* GeCl3F3Si (C2/m): rVV10 volume 22.8 Å³/atom
* AuNi8CuSn2 (P3m1): PBEsol volume 12.5 Å³/atom